| Compound | Symmetry | System | Theory | Remark | Result | experiment |
|---|---|---|---|---|---|---|
| Li4(BH4)(NH2)3 | I213 | - | a search for hops corrected in HSE06 (with a learned potential, which alone relaxed some or all structures) | - | Li vacancy migration barrier for 3D diffusion (HSE06) 0.40 eV | - |
| Na3SbO | P21 | - | r2SCAN+rVV10 | - | rigidity modulus 13 GPa; E 33 GPa | - |
| strontium metatantalate (SrTa2O6) | P4/m | (210) slab | r2SCAN | - | surface formation energy 1.27 J/m2 | - |
| NiPtPb3 | Pmma | no spin | r2SCAN | - | ΔH_f -0.06 eV per atom | - |
| PbTa2S4 | R32 | - | HSE06 | - | calculated band gap 0.00 eV | - |
| silicon nitride (Si3N4) | C2/m | - | r2SCAN | - | rigidity modulus 105 GPa; E 264 GPa | Si3N4 (hexagonal): Young's modulus 310 GPa; Si3N4 (β, P63/m): shear modulus 125 GPa (ceramic, isotropic polycrystal) |
| pentaniobium trisilicide (Nb5Si3) | I4/mcm | - | r2SCAN | - | ΔH_f -0.74 eV per atom | formation enthalpy -486 kJ/mol (298 K) |
| Tl2WO4 | C2 | - | HSE06 | - | calculated smallest direct gap 4.51 eV; calculated band gap including spin-orbit coupling 4.07 eV | - |
| Mg12Zn3TcTe16 | I-43m | - | HSE06 | - | calculated band gap 2.41 eV | - |
| Ce2BiO6 | I4/mmm | (102) surface | r2SCAN+rVV10 | - | surface formation energy 1.03 J/m2 | - |
| RbNaTaNCl4 | Ama2 | - | r2SCAN+rVV10 | - | ΔH_f -1.67 eV per atom | - |
| Co8Ge | Pmmn | - | r2SCAN | - | magnetization M 1.58 Bohr magnetons per atom | - |
| RbTl3Cl2F2 | R-3m | - | DD-RSH-CAM with spin-orbit coupling | - | calculated minimum direct energy gap less the fundamental gap with the dielectric-dependent range-separated hybrid DD-RSH-CAM 0.04 eV | - |
| Li3W2N5 | Cmc21 | - | r2SCAN+rVV10 | - | magnetization M 0.00 Bohr magnetons per atom | - |
| NaLiBe3O4 | P-1 | - | DD-RSH-CAM | - | calculated minimum direct energy gap less the fundamental gap with the dielectric-dependent range-separated hybrid DD-RSH-CAM 0.15 eV | - |
| wurtzite-derived Zn2SbN3 | Cmc21 | - | the study of doping limits (r2SCAN, against HSE06's band edges) | - | E_F − E_V at the p-type doping limit 1.04 eV; n-type doping limit (E_CBM − E_F) -0.86 eV | - |
| Ca3CdTe4O16 | P2 | - | r2SCAN | - | rigidity modulus 44 GPa; E 116 GPa | - |
| Ag11V12O36 | C2 | - | r2SCAN+U | the magnetic order is undecided | magnetization M 0.02 Bohr magnetons per atom | - |
| CaCu2SnSe4 | I-4 | - | r2SCAN | - | magnetization M 0.00 Bohr magnetons per atom | - |
| Pr2Br5 | P21/m | - | r2SCAN+rVV10 | - | density 5.19 g/cm³; formation energy ΔE_cp relative to the most competing phases -13 meV/atom | - |
| K2HfO3 | Immm | - | Slack's formula on r2SCAN+rVV10's elastic constants | - | phonon thermal conductivity at T = 300 K (Slack model) 1.6 W/(m K) | - |
| Ca6HfO8 | Fm-3m | ion: Cu, by: interstitial, directions: 1 | HSE06 (on a learned potential's structures, which DFT didn't relax again where its forces were small, with any size correction from that potential's own relaxations, and in HSE06's lattice) | - | lowest barrier to long-range interstitial Cu migration with the HSE06 hybrid functional 3.49 eV | - |
| Mn2Ni3Ga | Immm | - | r2SCAN | - | magnetization M 1.60 Bohr magnetons per atom | - |
| AlSeF7 | P-1 | - | r2SCAN+rVV10 | - | ΔH_f -2.75 eV per atom | - |